First-principles data

crystal	space group	theory	remark	net magnetic moment μ [Bohr magnetons per atom]
HfNb2C2	R-3m	DFT (r2SCAN)	-	0.00
trigonal Ba$_{3}$FeNb$_{2}$O$_{9}$ (barium iron niobium oxide)	P$\bar{3}$m1	DFT (r2SCAN)	the magnetic order is undecided	0.27
rhombohedral KPt$_{2}$S$_{3}$ (potassium platinum sulfide)	R$\bar{3}$m	DFT (r2SCAN)	-	0.00
orthorhombic dicalcium silicide	Pnma	DFT (r2SCAN)	-	0.00
Fe6CoSi	R-3m	DFT (r2SCAN)	-	2.12
monoclinic La$_{2}$CuFeO$_{6}$ (lanthanum copper iron oxide)	P2$_{1}$/c	DFT (r2SCAN)	-	0.30
monoclinic Ti$_{2}$O$_{3}$ (titanium(III) oxide)	C2/c	r2SCAN+U	the magnetic order is undecided	0.00
KBiW2O8	C2/c	DFT (r2SCAN)	-	0.00
rhombohedral CdIn$_{4}$Sb$_{4}$S	R3m	r2SCAN+rVV10	-	0.00
Zr6PdZn	Pm-3	DFT (r2SCAN)	the magnetic order is undecided	0.09
hexagonal Co$_{3}$Ru intermetallic	P$\bar{6}$m2	DFT (r2SCAN)	-	0.00
monoclinic Ra$_{3}$SrN$_{2}$F$_{2}$	Cm	DFT (r2SCAN)	-	0.00
cubic Au$_{3}$HfTe$_{4}$ (gold hafnium telluride)	P$\bar{4}$3m	r2SCAN+rVV10	-	0.00
monoclinic Pd$_{6}$CuTe (palladium copper telluride)	C2/m	DFT (r2SCAN)	-	0.00
tetragonal Cu$_{4}$MnSe$_{4}$ (copper manganese selenide)	I$\bar{4}$2m	HSEsol	the magnetic order is undecided	0.34
orthorhombic Sc$_{3}$Co$_{2}$Al$_{9}$ intermetallic	Immm	DFT (r2SCAN)	-	0.00
monoclinic AgBr$_{2}$Cl	P2$_{1}$/m	DFT (r2SCAN)	-	0.00
monoclinic FeC$_{2}$O$_{4}$·2H$_{2}$O	-	DFT (r2SCAN)	the magnetic order is undecided	0.31
SrCaMgP2	Cmc21	r2SCAN+rVV10	-	0.00
SrBr2·H2O	Pnma	r2SCAN+rVV10	-	0.00
SrLaMgRuO6	Pc	DFT (r2SCAN)	-	0.00
tetragonal Pd$_{4}$AuBi intermetallic	P4/mmm	DFT (r2SCAN)	-	0.00
AlS	R3m	DFT (r2SCAN)	-	0.00
tetragonal ordered Mg$_{0.25}$Zn$_{0.75}$Te	I$\bar{4}$2m	r2SCAN+rVV10	-	0.00
cubic strontium chloride	-	DFT (r2SCAN)	-	0.00
monoclinic K$_{3}$HSe$_{2}$O$_{8}$ (tripotassium hydrogen diselenate)	C2/c	DFT (r2SCAN)	-	0.00
monoclinic Hg$_{3}$In$_{2}$Te$_{6}$ (mercury indium telluride)	C2	DFT (r2SCAN)	-	0.00
monoclinic CaSbS$_{2}$I	C2/m	r2SCAN+rVV10	-	0.00
MnWO4	P2/c	r2SCAN+U	-	0.00
rhombohedral Rb$_{3}$(CO$_{3}$)F	R$\bar{3}$c	DFT (r2SCAN)	-	0.00
orthorhombic YGe$_{3}$ (yttrium germanide)	Cmcm	DFT (PBEsol)	-	0.00
orthorhombic Ca$_{3}$Ru$_{2}$O$_{7}$ (bilayer calcium ruthenate)	Cmc2$_{1}$	DFT (r2SCAN)	the magnetic order is undecided	0.33